compound  system  method  remark  distance from As to Be (the 4th nearest Be) [Å]  stretching force constant between As and Be (the 4th nearest Be) [eV/Å²]
wurtzite BeO  As_O center, zero net charge, N↑ − N↓ = 1  HSE06  its small supercell probably lowers the symmetry; from a small supercell, whose images affect the defect strongly  2.05  7.8